First-principles data

anatase TiO2 with 1 Sc for Ti and 1 Sb for Ti in 16 formula units (lowest arrangement found, stress-free, space group Pm) was studied in r2SCAN+rVV10 (remark: not checked against measurements), where its effective coordination number of Sb equals 6, its largest displacement of Sb from its ideal site equals 0.05 Å, its mean bond length of Sc equals 2.055 Å, its shortest bond of Sc equals 2.017 Å, its effective coordination number of Sc equals 5.9 and its largest displacement of Sc from its ideal site equals 0.05 Å.